First-principles data

With DFT-r2SCAN, we obtain for a Ga atom (neighbours O at 1.80, 1.82 and 1.85 Å; nearest metal In at 2.99 Å; 2.03 Å from the defect) at an O vacancy (charge +1; the missing O was bonded to 3 In and 1 Ga; nearest metals In at 1.7 Å, Ga at 2.0 Å, In at 2.5 Å, In at 2.5 Å and Zn at 3.3 Å) in low-density non-crystalline InGaZnO4 (mass density 5.53 g/cm³) (remark: a learned potential made the glass; this form is never the stable one in HSE06) an atomic s spin population ρ_s in the PAW sphere of 0.036 electrons, a p-projected spin density integrated over the atomic PAW sphere of 0.059 electrons and a net spin of d character in the atom's projector augmented-wave sphere of 0.015 electrons.